First-principles data

formula; case; theory; instantaneous Ek of Cl in the surface-normal direction at 10.16 fs [eV]; instantaneous Ek of Cl in the surface-normal direction at 22.25 fs [eV]; instantaneous Ek of Cl in the surface-normal direction at 36.76 fs [eV]; instantaneous Ek of Cl in the surface-normal direction at 51.25 fs [eV]; instantaneous Ek of Cl in the surface-normal direction at 71.91 fs [eV]
Cl-modified Mo(100) (5.1 Cl nm⁻² added to the bare surface); recoil ejection of Cl from the surface, kick along the outward normal to the Cl atom, which has 2 Cl-Mo bonds to the surface and is outermost, 0.79 nm² cell at 0 K, one trajectory after a recoil of 4.962 eV; r²SCAN molecular dynamics; 4.20; 3.00; 2.03; 1.46; 1.04